SevenNet-0 (machine-learned potential) gives a (100)-oriented Zr₆CN₅ surface (No. 12) (9.8 Å thick layer) a surface energy of 2.03 J m-2.